DFT results

We ran GFN1-xTB (tight binding) on Al4PAs3 in Pmm2 and found that its arithmetic mean of the Voigt and Reuss shear moduli is 30.48 GPa, its polycrystalline Young's modulus (Hill) is 79.65 GPa, its Poisson's ratio (Voigt–Reuss–Hill average) is 0.306, its HV (empirical estimate) is 4.603 GPa, its longitudinal sound speed in the polycrystalline material is 5.583 km/s and its speed of sound (shear waves, polycrystal) is 2.950 km/s.
When the yttrium indium aluminum nitride YIn₂AlN₄ in Cmmm is calculated with SevenNet-0 (machine-learned potential), the arithmetic mean of the Voigt and Reuss shear moduli is 79.20 GPa, the polycrystalline Young's modulus (Hill) is 208.4 GPa, the Poisson's ratio (Voigt–Reuss–Hill average) is 0.316, the longitudinal sound speed in the polycrystalline material is 6.592 km/s, the speed of sound (shear waves, polycrystal) is 3.420 km/s and the Debye temperature ΘD from the average sound velocity is 493.6 K.
We ran PET-OMAD-S+D3(BJ) (machine-learned potential) on the lithium thallium gallium selenide Li₂TlGaSe₄ in I4̄ and found that its arithmetic mean of the Voigt and Reuss shear moduli is 13.79 GPa, its polycrystalline Young's modulus (Hill) is 36.90 GPa, its elastic constant C11 is 47.41 GPa, its elastic constant C12 is 30.21 GPa, its elastic constant C13 is 33.43 GPa and its elastic constant C33 is 54.53 GPa.
We ran r2SCAN meta-GGA on hafnium titanate in I4₁/amd and found that its arithmetic mean of the Voigt and Reuss shear moduli is 48.66 GPa, its polycrystalline Young's modulus (Hill) is 135.7 GPa, its elastic constant C11 is 353.3 GPa, its elastic constant C12 is 137.2 GPa and its elastic constant C13 is 141.2 GPa.
When the silver mercury indium sulfide AgHg₂InS₄ in I4̄2m is calculated with PET-MAD-S 1.6 (machine-learned potential), the arithmetic mean of the Voigt and Reuss shear moduli is 11.25 GPa, the polycrystalline Young's modulus (Hill) is 31.57 GPa, the elastic constant C11 is 62.23 GPa, the elastic constant C12 is 52.19 GPa, the elastic constant C13 is 50.14 GPa and the elastic constant C33 is 60.24 GPa.
When the Y-Ni-Al compound YNi₃Al₂ in Cmmm is calculated with PET-OMat-S (machine-learned potential), the arithmetic mean of the Voigt and Reuss shear moduli is 64.26 GPa, the polycrystalline Young's modulus (Hill) is 164.0 GPa, the Poisson's ratio (Voigt–Reuss–Hill average) is 0.276, the longitudinal sound speed in the polycrystalline material is 5.930 km/s, the speed of sound (shear waves, polycrystal) is 3.298 km/s and the Debye temperature ΘD from the average sound velocity is 444.0 K.
We ran PET-OMat-S (machine-learned potential) on VGeAs in I4mm and found that its arithmetic mean of the Voigt and Reuss shear moduli is 99.03 GPa, its polycrystalline Young's modulus (Hill) is 233.3 GPa, its elastic constant C11 is 226.1 GPa, its elastic constant C12 is 76.19 GPa, its elastic constant C13 is 56.82 GPa and its elastic constant C33 is 255.0 GPa.
When Hg₄ZnSSe₄ in R3m is calculated with MACE-MPA-0 (machine-learned potential), the arithmetic mean of the Voigt and Reuss shear moduli is 14.07 GPa, the polycrystalline Young's modulus (Hill) is 38.11 GPa, the elastic constant C11 is 65.06 GPa, the elastic constant C12 is 32.07 GPa, the elastic constant C13 is 29.20 GPa and the elastic constant C33 is 81.21 GPa.
We ran MACE-MPA-0 (machine-learned potential) on TaNbMoRh in F-43m and found that its arithmetic mean of the Voigt and Reuss shear moduli is 75.50 GPa, its polycrystalline Young's modulus (Hill) is 207.1 GPa, its elastic constant C11 is 363.8 GPa, its elastic constant C12 is 221.7 GPa, its elastic constant C44 is 78.62 GPa and its Poisson's ratio (Voigt–Reuss–Hill average) is 0.372.
We ran MACE-MPA-0 (machine-learned potential) on the gallium aluminum antimonide Ga₅AlSb₆ in R3 and found that its arithmetic mean of the Voigt and Reuss shear moduli is 26.33 GPa, its polycrystalline Young's modulus (Hill) is 67.26 GPa, its elastic constant C11 is 86.71 GPa, its elastic constant C12 is 36.51 GPa, its elastic constant C13 is 26.19 GPa and its elastic constant C33 is 102.3 GPa.
We ran PET-OMat-S (machine-learned potential) on RbInI2 in C2/c and found that its arithmetic mean of the Voigt and Reuss shear moduli is 4.00 GPa, its polycrystalline Young's modulus (Hill) is 10.17 GPa, its highest zone-center phonon frequency of the computed cell is 82.05 cm⁻¹, its Poisson's ratio (Voigt–Reuss–Hill average) is 0.270, its longitudinal sound speed in the polycrystalline material is 1.807 km/s and its speed of sound (shear waves, polycrystal) is 1.014 km/s.
When the Li-Nb-Os-Sn compound LiNbOsSn in F4̄3m is calculated with MACE-MPA-0+D3(BJ) (machine-learned potential), the arithmetic mean of the Voigt and Reuss shear moduli is 74.78 GPa, the polycrystalline Young's modulus (Hill) is 201.5 GPa, the elastic constant C11 is 279.9 GPa, the elastic constant C12 is 189.6 GPa, the elastic constant C44 is 104.8 GPa and the Poisson's ratio (Voigt–Reuss–Hill average) is 0.347.
When the La-Ir-Zn compound La₂Ir₂Zn in Immm is calculated with PET-OMat-S (machine-learned potential), the arithmetic mean of the Voigt and Reuss shear moduli is 23.27 GPa, the polycrystalline Young's modulus (Hill) is 64.80 GPa, the Poisson's ratio (Voigt–Reuss–Hill average) is 0.393, the longitudinal sound speed in the polycrystalline material is 3.482 km/s, the speed of sound (shear waves, polycrystal) is 1.464 km/s and the Debye temperature ΘD from the average sound velocity is 175.2 K.
We ran SevenNet-0 (machine-learned potential) on Ta₃Mn₃Ir₃Al₂Tl in Imm2 and found that its arithmetic mean of the Voigt and Reuss shear moduli is 34.33 GPa, its polycrystalline Young's modulus (Hill) is 96.49 GPa, its highest zone-center phonon frequency of the computed cell is 311.4 cm⁻¹, its mixing energy relative to TaMnIrAl and TaMnIrTl in the F4̄3m structure is 2.706 meV atom⁻¹, its Poisson's ratio (Voigt–Reuss–Hill average) is 0.405 and its longitudinal sound speed in the polycrystalline material is 3.923 km/s.
When ZrNi3Si2 in P6/mmm is calculated with HSE06 hybrid DFT (remark: doubtful), the arithmetic mean of the Voigt and Reuss shear moduli is 121.3 GPa, the polycrystalline Young's modulus (Hill) is 300.4 GPa, the elastic constant C11 is 340.1 GPa, the elastic constant C12 is 92.13 GPa, the elastic constant C13 is 110.6 GPa and the elastic constant C33 is 431.3 GPa.
We ran GGA-PBEsol on Hg2AgAlS4 in I-42m and found that its arithmetic mean of the Voigt and Reuss shear moduli is 17.96 GPa, its polycrystalline Young's modulus (Hill) is 49.42 GPa, its elastic constant C11 is 82.73 GPa, its elastic constant C12 is 59.72 GPa and its elastic constant C13 is 59.07 GPa.
We ran MACE-MPA-0 (machine-learned potential) on CrIr2 in C2/m and found that its arithmetic mean of the Voigt and Reuss shear moduli is 181.4 GPa, its polycrystalline Young's modulus (Hill) is 454.4 GPa, its highest zone-center phonon frequency of the computed cell is 221.0 cm⁻¹, its Poisson's ratio (Voigt–Reuss–Hill average) is 0.252, its longitudinal sound speed in the polycrystalline material is 5.568 km/s and its speed of sound (shear waves, polycrystal) is 3.205 km/s.
When InGa3TeSe3 in Cm is calculated with PET-OMat-S+D3(BJ) (machine-learned potential), the arithmetic mean of the Voigt and Reuss shear moduli is 16.42 GPa, the polycrystalline Young's modulus (Hill) is 41.15 GPa and the Poisson's ratio (Voigt–Reuss–Hill average) is 0.253.
When the vanadium tin oxide V₆Sn₂O in P3̄m1 is calculated with MACE-MPA-0 (machine-learned potential) (remark: doubtful: it relaxed to a cell whose proportions differ from the given one's by over 8%), the arithmetic mean of the Voigt and Reuss shear moduli is 44.94 GPa, the polycrystalline Young's modulus (Hill) is 119.0 GPa, the elastic constant C11 is 172.3 GPa, the elastic constant C12 is 95.01 GPa, the elastic constant C13 is 78.58 GPa and the elastic constant C33 is 165.7 GPa.
We ran PET-OMat-S (machine-learned potential) on Pt4Pd4MgCd in C2/m and found that its arithmetic mean of the Voigt and Reuss shear moduli is 53.23 GPa, its polycrystalline Young's modulus (Hill) is 144.4 GPa, its highest zone-center phonon frequency of the computed cell is 295.3 cm⁻¹, its Poisson's ratio (Voigt–Reuss–Hill average) is 0.356, its longitudinal sound speed in the polycrystalline material is 4.123 km/s and its speed of sound (shear waves, polycrystal) is 1.949 km/s.
We ran PET-OMAD-S (machine-learned potential) on Li7Zn in Fm-3m and found that its arithmetic mean of the Voigt and Reuss shear moduli is 10.07 GPa, its polycrystalline Young's modulus (Hill) is 25.86 GPa, its elastic constant C11 is 26.32 GPa, its elastic constant C12 is 16.78 GPa, its elastic constant C44 is 16.52 GPa and its Poisson's ratio (Voigt–Reuss–Hill average) is 0.284.
We ran SG4 on CsAgSe in P4/nmm and found that its arithmetic mean of the Voigt and Reuss shear moduli is 11.45 GPa, its polycrystalline Young's modulus (Hill) is 28.65 GPa, its elastic constant C11 is 44.93 GPa, its elastic constant C12 is 5.84 GPa and its elastic constant C13 is 13.39 GPa.
When FrRb₂I₂Br in Cm is calculated with GGA-PBEsol, the arithmetic mean of the Voigt and Reuss shear moduli is 5.24 GPa, the polycrystalline Young's modulus (Hill) is 13.57 GPa, the highest zone-center phonon frequency of the computed cell is 93.89 cm⁻¹, the mixing energy relative to FrRb₂Br₃ and FrRb₂I₃ in the P3̄m1 structure is 6.967 meV atom⁻¹, the Poisson's ratio (Voigt–Reuss–Hill average) is 0.294 and the longitudinal sound speed in the polycrystalline material is 2.084 km/s.
We ran PET-OMAD-S (machine-learned potential) on Ta₂V₂CN in Pm and found that its arithmetic mean of the Voigt and Reuss shear moduli is 95.63 GPa, its polycrystalline Young's modulus (Hill) is 252.9 GPa, its Poisson's ratio (Voigt–Reuss–Hill average) is 0.322, its longitudinal sound speed in the polycrystalline material is 5.668 km/s, its speed of sound (shear waves, polycrystal) is 2.902 km/s and its Debye temperature ΘD from the average sound velocity is 423.5 K.
We ran MACE-MPA-0 (machine-learned potential) on Ba2Lu2Ag2SeS5 in Cm and found that its arithmetic mean of the Voigt and Reuss shear moduli is 25.96 GPa, its polycrystalline Young's modulus (Hill) is 67.09 GPa, its Poisson's ratio (Voigt–Reuss–Hill average) is 0.292, its longitudinal sound speed in the polycrystalline material is 3.834 km/s, its speed of sound (shear waves, polycrystal) is 2.078 km/s and its Debye temperature ΘD from the average sound velocity is 236.6 K.
When Ba₃SrHf₂SeS₇ in P1 is calculated with GGA-PBEsol, the arithmetic mean of the Voigt and Reuss shear moduli is 11.37 GPa, the polycrystalline Young's modulus (Hill) is 30.31 GPa, the highest zone-center phonon frequency of the computed cell is 378.5 cm⁻¹, the mixing energy relative to Ba₃SrHf₂S₈ and Ba₃SrHf₂Se₈ in the C2 structure is 8.508 meV atom⁻¹, the Poisson's ratio (Voigt–Reuss–Hill average) is 0.332 and the longitudinal sound speed in the polycrystalline material is 3.119 km/s.
When the Sr-Pd compound Sr₂Pd₃ in Immm is calculated with MACE-MPA-0 (machine-learned potential), the arithmetic mean of the Voigt and Reuss shear moduli is 21.78 GPa, the polycrystalline Young's modulus (Hill) is 57.64 GPa, the Poisson's ratio (Voigt–Reuss–Hill average) is 0.323, the longitudinal sound speed in the polycrystalline material is 3.510 km/s, the speed of sound (shear waves, polycrystal) is 1.794 km/s and the Debye temperature ΘD from the average sound velocity is 206.7 K.
When the titanium molybdenum nitride TiMo₃N₄ in P3̄m1 is calculated with GGA-PBEsol, the arithmetic mean of the Voigt and Reuss shear moduli is 224.1 GPa, the polycrystalline Young's modulus (Hill) is 556.1 GPa, the elastic constant C11 is 613.4 GPa, the elastic constant C12 is 211.7 GPa, the elastic constant C13 is 200.8 GPa and the elastic constant C33 is 776.4 GPa.
When Ga₂AlPAs₂ in P3m1 is calculated with GFN1-xTB (tight binding), the arithmetic mean of the Voigt and Reuss shear moduli is 31.39 GPa, the polycrystalline Young's modulus (Hill) is 80.06 GPa, the elastic constant C11 is 109.4 GPa, the elastic constant C12 is 41.30 GPa, the elastic constant C13 is 32.45 GPa and the elastic constant C33 is 103.6 GPa.
We ran SevenNet-l3i5 (machine-learned potential) on the iron nickel phosphide FeNiP in P4/nmm and found that its arithmetic mean of the Voigt and Reuss shear moduli is 54.01 GPa, its polycrystalline Young's modulus (Hill) is 148.0 GPa, its elastic constant C11 is 247.2 GPa, its elastic constant C12 is 165.7 GPa, its elastic constant C13 is 125.7 GPa and its elastic constant C33 is 397.6 GPa.
When the niobium tungsten oxide Nb₃WO₆ in R3 is calculated with PET-MAD-S 1.6 (machine-learned potential) (remark: doubtful: the cell is unstable against strain in DFT), the arithmetic mean of the Voigt and Reuss shear moduli is 88.16 GPa, the polycrystalline Young's modulus (Hill) is 234.2 GPa, the elastic constant C11 is 288.6 GPa, the elastic constant C12 is 178.5 GPa, the elastic constant C13 is 181.5 GPa and the elastic constant C33 is 415.1 GPa.
We ran MACE-MPA-0 (machine-learned potential) on the palladium antimonide Pd₇Sb in Fm3̄m and found that its arithmetic mean of the Voigt and Reuss shear moduli is 42.19 GPa, its polycrystalline Young's modulus (Hill) is 115.8 GPa, its elastic constant C11 is 180.8 GPa, its elastic constant C12 is 136.5 GPa, its elastic constant C44 is 64.84 GPa and its Poisson's ratio (Voigt–Reuss–Hill average) is 0.372.